Computed values

With LAK on r²SCAN geometries, we obtain for an O atom (bonded to 3 Ga and 1 Zn; to 2 Ga and 1 Zn without the defect; 2.92 Å from the defect) at an O vacancy (charge +2; the missing O was bonded to 3 Ga; nearest metals Ga at 2.4 Å, Ga at 2.8 Å, Ga at 2.9 Å, Ga at 3.2 Å and Ga at 3.3 Å) in a-InGaZnO (In:Ga:Zn = 1:4:1) (remark: such values missed their lab check; a learned potential made the glass; includes a lasting rearrangement of the glass; the sign means little, as η is near 1) a quadrupole coupling C_Q of ¹⁷O of -2.37 MHz.
With HSE06 on r²SCAN geometries, we obtain for an O atom (bonded to 3 In and 1 Ga; 3.07 Å from the defect) at an O vacancy (charge +2; the missing O was bonded to 1 In and 2 Ga; nearest metals Ga at 1.9 Å, Ga at 2.1 Å, In at 2.4 Å, In at 3.4 Å and In at 3.6 Å) in amorphous In-Ga oxide (In:Ga = 1:1) (remark: such values missed their lab check; a learned potential made the glass; the sign means little, as η is near 1) a quadrupole coupling C_Q of ¹⁷O of 2.68 MHz.
Calculations on aqueous silicon–hydrogen bond oxidation in the Si(GeH3)(SiH3)2–H cluster model of SiGe with H2O2 as the oxidant (3 extra explicit H2O, [etchant] = 1 M, multistep oxidation pathway) with r²SCAN-D4/SMD//B3LYP-D4 (remark: this method missed its lab check; the change with temperature is unreliable) yield a log10 of the Eyring rate per bond in s⁻¹ (80 °C, 1 mol/L of etchant) of -3.5.
Calculations on F⁻-induced Ge-Ge bond breaking in GeH2(GeH3)-GeH3 (a germanium cluster model) in water (4 more waters included explicitly, 1 mol dm⁻³ etchant, proceeds directly with no adduct) with ωB97M-V/C-PCM//B3LYP-D4 (remark: this method missed its lab check; no saddle was found, so a constrained structure stands in for it) yield a Gibbs energy of the first transition state relative to the separated reactants (Ge-F forms and Ge-Ge breaks, 25 °C) of 138.9 kJ/mol and a Gibbs energy of the second transition state relative to the separated reactants (Ge-O forms, 25 °C) of 137.8 kJ/mol.
Calculations on the band of the bend of OH bonded to Ga (one mode per cell) at the reacting site after the step O-SiH3* + H2O → O-SiH2(OH)* + H2 (earlier: SiH3(NiPr2) binds at O-H and loses NiPr2 as HNiPr2) on a-InGaZnO4 with 6.9 surface OH sites per nm² (computational cell 1.2 nm² in area) with rev-vdW-DF2 (remark: such values missed their lab check in r2SCAN+rVV10; one small patch, and a learned potential made the glass; the product may have lower forms) yield a harmonic wavenumber of 826 cm-1.
Calculations on Zn on Al's site in rhombohedral LaAlO3 [R-3c] (in its lowest form at each charge) with hybrid DFT (HSE06) (remark: rough, as the host's stress is far from linear; the supercell may bias an open shell's anisotropy; not checked against measurements) yield a slope of the formation energy with tensile biaxial strain in the (001) plane (charge +1, Fermi level at the valence band top) of -206 meV/%, a slope of the formation energy with tensile strain under uniaxial stress along [100] (charge +1, Fermi level at the valence band top, minimum over orientations) of -68 meV/% and a slope of the formation energy with tensile strain under uniaxial stress along [100] (charge +1, Fermi level at the valence band top, maximum over orientations) of -18 meV/%.
Calculations on β-Ga2O3 (C2/m) with V on 4.17% of the Ga sites (1.6×10²¹ cm⁻³) (periodic array of neutral dopants, site beside 6 O, at the undoped r2SCAN lattice, site symmetry m, no spin-orbit coupling) with TASK on r²SCAN geometries (remark: not checked against measurements; other states lie between the host-like edges) yield a calculated change in the band gap on doping (between the host-like band edges) of 0.131 eV.
With DFT (r2SCAN), we obtain for an O atom (neighbours Ga at 1.84 Å (which has 4 O), Ga at 1.86 Å (4 O), In at 2.15 Å (5 O)) in non-crystalline In-Ga oxide of metal composition In:Ga = 1:5 (defect-free quenched configuration #6) (remark: not checked against measurements; a learned potential made the glass) an initial-state O 1s binding-energy shift (relative to its element's mean in the defect-free film) of 0.23 eV.
With RPBE//r²SCAN+rVV10, we obtain for the reaction WF6 → WF5* + F* (dissociative adsorption) on monolayer MoS2, with one top S in 16 missing (slab model with a 1.40 nm² lateral cell) (remark: r2SCAN+rVV10 missed its lab check on barriers; the saddle covers only part of the step) an activation barrier (from the adsorbed state) of 1.89 eV, a transition-state energy (relative to the separated reactants) of 2.09 eV, a reverse barrier of 0.41 eV and an overall barrier (largest rise from any state to a later one) of 2.09 eV.
Calculations on the band of the Si-O stretch of OH bonded to Hf and Si (one mode per cell) at the reacting site before the step O-HfBr3* + H → O-HfBr2* + HBr (earlier: HfBr4 binds at O-H and loses Br as HBr) on (101)-oriented alpha-cristobalite SiO2 with 4.9 Q3 Si-OH surface sites per nm² (computational cell 1.6 nm² in area) with DFT-PBEsol (remark: such values missed their lab check in r2SCAN+rVV10; less sure, as it couples to atoms that were held) yield a harmonic wavenumber of 802 cm-1.
Calculations on a Ga atom (bonded to 4 O; 3.95 Å from the defect) at an O vacancy (charge +2; the missing O was bonded to 2 Ga and 1 Zn; nearest metals Ga at 2.0 Å, Zn at 2.1 Å, Zn at 2.7 Å, Ga at 3.2 Å and Ga at 3.2 Å) in a-InGaZnO (In:Ga:Zn = 2:3:1) with HSE06 on r²SCAN geometries (remark: such values missed their lab check; a learned potential made the glass; includes a lasting rearrangement of the glass) yield a quadrupole coupling C_Q of ⁷¹Ga of -17.9 MHz.
With DFT (r2SCAN), we obtain for aluminum on a lattice site complexed with hydrogen at an interstitial site in diamond (C) (total magnetic moment 0 μB for q = 0 and 1 μB for q = -1) (remark: the pair isn't bound at some charges; one vibration describes it poorly; from an extrapolated curve; such barriers missed their lab check, and real ones can be far lower) a Marcus capture barrier (electron capture at charge 0) of 0.24 eV.